Simulation summary

RPBE//r²SCAN+rVV10 gives the reaction imidazole → N2C3H3* + H* (by N-H scission, with the H going to the surface's N) on bare TiN(100) (1.16 nm² cell) (remark: r2SCAN+rVV10 missed its lab check on barriers) a ΔE‡ relative to the separated reactants of 0.87 eV.
r²SCAN+rVV10 gives the reaction [CH3O3S]* + MoO2Cl2 → Cl* + [CH3O3S]MoO2Cl at a full inhibitor layer of methanesulfonic acid (bound by MeSO3H + NH2* → CH3SO3* + NH3; 3.4 per nm²), less one molecule per cell, on NH₂/NH-terminated amorphous Si₃N₄ (4.3 NH₂/nm², 4.3 NH/nm²) (1.16 nm² cell) (remark: not checked against measurements; its edge-sharing tetrahedra may be unusually reactive; one patch of a glass that a learned potential made; the slab has a lower form) a ΔE‡ relative to the separated reactants of 1.38 eV, an activation energy from the adsorbed state of 2.42 eV, an energy change of reaction from isolated reactants to adsorbed products of -0.24 eV and a reaction energy from the separated reactants to the separated products of 0.87 eV.
optB88-vdW//r²SCAN+rVV10 gives the reaction O-[C2H6ClSi]* + MoO2Cl2 → O-MoO2Cl* + [C2H6ClSi]Cl at a full inhibitor layer of dichlorodimethylsilane (bound by SiMe2Cl2 + H* → SiC2H6Cl* + HCl; 3.6 per nm²) on amorphous Al2O3 with 7.2 OH per nm² (1.11 nm² cell) (remark: not checked against measurements; one patch of a glass that a learned potential made; the slab has a lower form) a ΔE‡ relative to the separated reactants of 1.55 eV, an activation energy from the adsorbed state of 2.09 eV, an energy change of reaction from isolated reactants to adsorbed products of 1.01 eV and a reaction energy from the separated reactants to the separated products of 0.09 eV.
optB88-vdW//r²SCAN+rVV10 predicts that the reaction [C2H3O2]* + MoO2Cl2 → Cl* + [C2H3O2]MoO2Cl* at a full inhibitor layer of acetic acid (bound by AcOH → C2H3O2* + ½ H2; 7.4 per nm²) on clean W(110) surface (1.48 nm² cell) (remark: not checked against measurements; an unconfirmed saddle) has a ΔE‡ relative to the separated reactants of 1.28 eV.
HSE06-D3(BJ)//r²SCAN+rVV10 gives the reaction O-H* + Hf(NEtMe)4 → O-Hf(NEtMe)3* + HNEtMe (Hf(NEtMe)4 = tetrakis(ethylmethylamido)hafnium) at a full inhibitor layer of bis(dimethylamino)dimethylsilane (bound by SiMe2(NMe2)2 + H* → SiC4H12N* + C2H7N; 2.1 per nm²) on non-crystalline SiO₂ with 4.1 surface OH groups per square nanometer (1.45 nm² cell) (remark: not checked against measurements; from a constrained structure, not a true saddle; one patch of a glass that a learned potential made; the slab has a lower form) a ΔE‡ relative to the separated reactants of 0.06 eV and an activation energy from the adsorbed state of 0.92 eV.
HSE06-D3(BJ)//r²SCAN+rVV10 gives the reaction HfCl4 → HfCl4* (between the inhibitors) at a full inhibitor layer of trimethoxy(propyl)silane (bound by Si(nPr)(OMe)3 + H* → SiC5H13O2* + CH4O; 2.0 per nm²) on non-crystalline TiO₂ with 4.1 surface OH groups per square nanometer (1.46 nm² cell) (remark: not checked against measurements; one patch of a glass that a learned potential made; the top may be a constrained point on the way into the layer) a ΔE‡ relative to the separated reactants of -0.64 eV and an activation energy from the adsorbed state of 0.84 eV.
rev-vdW-DF2//r²SCAN+rVV10 gives the reaction MoO2Cl2 → MoO2Cl* + Cl* at a full inhibitor layer of trimethoxy(propyl)silane (bound by Si(nPr)(OMe)3 + H* → SiC5H13O2* + CH4O; 2.5 per nm²), less one molecule per cell, on non-crystalline HfO₂ with 6.7 surface OH groups per square nanometer (1.19 nm² cell) (remark: not checked against measurements; from a constrained structure, not a true saddle; one patch of a glass that a learned potential made) a ΔE‡ relative to the separated reactants of -0.88 eV, an activation energy from the adsorbed state of 0.39 eV and a transition-state destabilization by the inhibitor (positive if raised), inhibited minus uninhibited surface at their respective best sites of 0.47 eV.
r²SCAN+rVV10 predicts that the reaction Si-C + NH3 → Si-NH2 + H-C of one molecule with one Si-C bond in hydrogen-free silicon oxycarbide glass with 9 atomic percent carbon (simulated as Si₄₂C₁₀O₆₄) (at one 1.89 Å bond picked as typical, with the attacked Si bonded to 2 O and 2 C, and the leaving C to 4 Si at angles of 84°, 103° and 112° to the bond) (remark: barely checked against measurements; the glass is a bond-switching model; probably about 0.2 eV too low, to judge by coupled cluster on molecules) has a TS energy (relative to the isolated molecule and bare glass) of 3.49 eV.
optB88-vdW//r²SCAN+rVV10 gives the reaction O-[C3H9Si]* + MoO2Cl2 → O-MoO2Cl* + [C3H9Si]Cl at a full inhibitor layer of (dimethylamino)trimethylsilane (bound by SiMe3(NMe2) + H* → SiC3H9* + C2H7N; 3.0 per nm²), less one molecule per cell, on hydroxylated ZrO₂(-111) in the monoclinic phase, with 4.5 bridging OH/nm² (1.33 nm² cell) (remark: not checked against measurements) a ΔE‡ relative to the separated reactants of -0.48 eV, an activation energy from the adsorbed state of 1.46 eV, an energy change of reaction from isolated reactants to adsorbed products of -2.01 eV and a reaction energy from the separated reactants to the separated products of -0.98 eV.
r²SCAN+rVV10 gives the reaction CoCp2 → C10H9Co* + H* (by C-H scission; CoCp2 = bis(cyclopentadienyl)cobalt) at a full inhibitor layer of acetylacetone (enol) (bound by Hacac → C5H7O2* + ½ H2; 2.7 per nm²) on clean Co(0001) surface (1.47 nm² cell) (remark: not checked against measurements; the inhibitors move aside, over an unknown barrier) a ΔE‡ relative to the separated reactants of 2.26 eV, an activation energy from the adsorbed state of 2.89 eV and a transition-state destabilization by the inhibitor (positive if raised), inhibited minus uninhibited surface at their respective best sites of 3.26 eV.
rev-vdW-DF2//r²SCAN+rVV10 predicts that the reaction O-H* + MoCl5 → O-MoCl4* + HCl at a full inhibitor layer of butanethiol (bound by BuSH + OH* → C4H9S* + H2O; 3.1 per nm²) on non-crystalline Ta₂O₅ with 4.7 surface OH groups per square nanometer (1.27 nm² cell) (remark: not checked against measurements; from a constrained structure, not a true saddle; one patch of a glass that a learned potential made; other bonds change too; the reference layer relaxed to a lower form; the slab has a lower form) has a ΔE‡ relative to the separated reactants of 0.06 eV and a transition-state destabilization by the inhibitor (positive if raised), inhibited minus uninhibited surface at their respective best sites of 2.01 eV.
r²SCAN+rVV10 predicts that the reaction Mo(PhEt)2 → Mo(PhEt)* + PhEt* (Mo(PhEt)2 = bis(ethylbenzene)molybdenum) at a full inhibitor layer of 3-hexyne (bound by hexyne → C6H9* + ½ H2; 3.3 per nm²) on clean Mo(110) surface (1.54 nm² cell) (remark: not checked against measurements; a structure isn't fully relaxed; a surface atom is drawn up, over an unknown barrier; from a constrained structure, not a true saddle; its electronic state is in doubt; the inhibitors move aside, over an unknown barrier) has a ΔE‡ relative to the separated reactants of 7.92 eV and a transition-state destabilization by the inhibitor (positive if raised), inhibited minus uninhibited surface at their respective best sites of 11.18 eV.
optB88-vdW//r²SCAN+rVV10 predicts that the reaction Ru(tmm)(CO)3 → C7H5O3Ru* + H* (by C-H scission; Ru(tmm)(CO)3 = tricarbonyl(trimethylenemethane)ruthenium) at a full inhibitor layer of (dimethylamino)trimethylsilane (bound by SiMe3(NMe2) → SiC5H14N* + ½ H2; 1.9 per nm²) on bare Ru(0001) (1.57 nm² cell) (remark: not checked against measurements; the inhibitors move aside, over an unknown barrier; the top may be a constrained point on the way into the layer) has a ΔE‡ relative to the separated reactants of 0.71 eV and a transition-state destabilization by the inhibitor (positive if raised), inhibited minus uninhibited surface at their respective best sites of 3.43 eV.
rev-vdW-DF2//r²SCAN+rVV10 predicts that the reaction [C6H13S]* + Ru(EtCp)2 → EtCp* + [C6H13S]Ru(EtCp) (Ru(EtCp)2 = bis(ethylcyclopentadienyl)ruthenium) at a full inhibitor layer of hexanethiol (bound by HexSH → C6H13S* + ½ H2; 6.1 per nm²), less one molecule per cell, on clean Cu(111) surface (1.48 nm² cell) (remark: not checked against measurements; a lower path may exist; an inhibitor lifts off the surface, over an unknown barrier; from a constrained structure, not a true saddle) has a ΔE‡ relative to the separated reactants of 5.87 eV and an activation energy from the adsorbed state of 6.41 eV.
optB88-vdW//r²SCAN+rVV10 gives the reaction [C4H7O]* + Ru(tmm)(CO)3 → [C4H7O]Ru(tmm)(CO)2* + CO (Ru(tmm)(CO)3 = tricarbonyl(trimethylenemethane)ruthenium) at a full inhibitor layer of butanal (bound by butanal → C4H7O* + H*; 3.8 per nm²) on clean C54-TiSi₂(001) (1.57 nm² cell) (remark: not checked against measurements; from a constrained structure, not a true saddle; the constraint may raise the top; the slab has a lower form) a ΔE‡ relative to the separated reactants of 1.56 eV and an activation energy from the adsorbed state of 2.46 eV.
r²SCAN on r²SCAN+rVV10 geometries predicts that the reaction Si-CH3 + CH3OH → Si-OCH3 + CH4 of one molecule with one Si-CH3 bond in organosilicate glass (SiCOH) with two methyl groups to three Si (modelled as Si27C18O45H54) (lowest found in a search over such bonds) (remark: barely checked against measurements; the glass is a bond-switching model; probably about 0.2 eV too low, to judge by coupled cluster on molecules) has a TS energy (relative to the isolated molecule and bare glass) of 1.70 eV.